Calculated properties

* orthorhombic In4 O1 S1 Te4 in Imm2, orthorhombic: BLYP (remark: doubtful: it includes the strain energy of another functional's geometry) energy of mixing from In2STe2 and In2OTe2 in the I41md structure 1.082 meV/atom